Compound  Space group  System  Functional  Remark  Result
monoclinic ZrO2  P21/c, no. 14  F_O-Va_O pair, charge 0, spin 1/2, on the O site with 4 Zr at a mean 2.21 Å and the O site with 3 Zr at a mean 2.09 Å, about C1 symmetry, nucleus: Zr with 5 O at 2.11 to 2.23 Å and 1 F at 2.23 Å, with the most spin  PBEsol on HSE06 geometries  not checked against measurements  e²qQ/h (⁹¹Zr) -41.9 MHz
ordered Hf0.5Zr0.5O2  Pc, no. 7  N_i, polar orthorhombic phase, Hf and Zr in alternate (001) planes, charge 0, spin 1/2, about C1 symmetry, nucleus: Zr with 7 O at 2.03 to 2.27 Å, 4.58 Å from the atom with the most spin  r2SCAN on HSE06 geometries  -  e²qQ/h (⁹¹Zr) 15.9 MHz; spin density integrated over the atom's Voronoi cell 0.003 electrons